First-principles data

formula  space group  method  lowest optical phonon at the zone centre (negative if imaginary) [cm⁻¹]
HfAuMg2  F-43m  GGA-PBEsol  91.44
InAl3P3Sb  Pmm2  LDA  61.78